First-principles data

According to rev-vdW-DF2, adsorbed CH2CHCHCH2 on the (110) surface of molybdenum (1.12 nm² cell) has a work function at a coverage of 3.6 per nm² of 3.46 eV and a mean net charge per adsorbate from Bader analysis, coverage 3.6 per nm² of -1.18 e.
According to r2SCAN+rVV10, an inhibitor layer of 1,2-ethanedithiol (bound by ethanedithiol → C2H5S2* + ½ H2) on bare Cu(111) (1.48 nm² cell, 0.7 molecules per nm²) has a work function φ of 4.21 eV.
At the rev-vdW-DF2 level, an adlayer of cymene on Ru(10-11) (1.59 nm² cell, cymene: p-cymene) (remark: at best metastable in rev-vdW-DF2; a forced packing, past saturation) shows a work function at a coverage of 3.2 per nm² of 3.38 eV, a mean net charge per adsorbate from Bader analysis, coverage 3.2 per nm² of -0.62 e, a work function at a coverage of 3.8 per nm² of 3.30 eV and a mean net charge per adsorbate from Bader analysis, coverage 3.8 per nm² of -0.59 e.